Calculated properties

At the hybrid DFT (HSE06) level, one added water molecule (whole or as two hydroxyls) in amorphous InGaZnO4 (cooled at 270 K/ps) (at a site beside a void where it rests at charge 0 as two hydroxyls, with O bonded to Ga at 1.97 Å, In at 2.31 Å, In at 2.33 Å, and O bonded to Ga at 1.94 Å, In at 2.22 Å) (remark: a learned potential made the glass; not checked against measurements, and a related check on crystals missed; one site in one model) shows an energy of the dissociated state (two OH groups) relative to the molecular state of -0.46 eV. At the DD-PBE0 level, one added water molecule (whole or as two hydroxyls) in amorphous In-Zn oxide (In:Zn = 1:1) (at a site beside a void where it rests at charge 0 as two hydroxyls, with O bonded to Zn at 1.99 Å, Zn at 2.12 Å, Zn at 2.47 Å, and O bonded to Zn at 2.02 Å, In at 2.22 Å, Zn at 2.36 Å) (remark: a learned potential made the glass; not checked against measurements, and a related check on crystals missed; one site in one model) shows an energy of the dissociated state (two OH groups) relative to the molecular state of -0.84 eV. At the DFT (r2SCAN) level, an H2O impurity (one molecule, intact or as two OH) in amorphous 1:3:2 In-Ga-Zn oxide (at a site beside a void where it rests at charge 0 as two hydroxyls, with O bonded to Zn at 1.94 Å, In at 2.14 Å, Zn at 2.39 Å, and O bonded to Zn at 2.04 Å, In at 2.18 Å, In at 2.42 Å) (remark: a learned potential made the glass; not checked against measurements, and a related check on crystals missed; one site in one model) shows an energy of the dissociated state (two OH groups) relative to the molecular state of -0.39 eV. According to hybrid DFT (HSE06), one added water molecule (whole or as two hydroxyls) in amorphous Ga-Zn oxide (Ga:Zn = 2:1) (at a site beside a void where it rests at charge 0 as two hydroxyls, with O bonded to Ga at 1.88 Å, Ga at 1.95 Å, and O bonded to Ga at 1.83 Å) (remark: a learned potential made the glass; not checked against measurements, and a related check on crystals missed; one site in one model; includes a lasting rearrangement of the glass) has an energy of the dissociated state (two OH groups) relative to the molecular state of -0.41 eV.